DFT results

Compound & Case & Method & Remark & XPS chemical shift ΔE$_b$ of the O 1s level relative to its mean in the defect-free film [eV] \\
\hline
a-InGaZnO$_4$ (low density, 5.53 g/cc) & O atom (of a hydroxyl; neighbours Ga at 1.95 Å (which has 4 O), Zn at 2.07 Å (5 O), Zn at 2.36 Å (5 O); H at 0.968 Å; 0.97 Å from the defect) at interstitial H (charge +1; as a hydroxyl; nearest metals Ga at 2.3 Å, Zn at 2.6 Å, Zn at 2.9 Å, Zn at 3.6 Å and Zn at 3.6 Å) & HSE06 ΔSCF on r²SCAN geometries & a learned potential made the glass; includes a lasting rearrangement of the glass; without the cell's charged background, about 0.2 eV higher per unit of positive charge & 1.89 \\